Simulation summary

compound, system, method, remark, initial-state O 1s XPS shift produced by the defect at a single atomic site 4.1 Å from its center [eV], initial-state Si 2p XPS shift produced by the defect at a single atomic site 4.1 Å from its center [eV]
HfO2/SiO2 doped with Al on (001)-oriented Si, "Si dangling bond (backed by three Si) (charge -1; 0.3 Å into the Si from the Si/SiO2 interface at the channel's upper face; nearest its centre are Si at 0.0 Å, Si at 2.4 Å and Si at 2.4 Å) in a stack", PBEsol on HSE06 geometries, atoms' shifts narrowly missed their lab check; one small model of the interface, -0.31, -0.28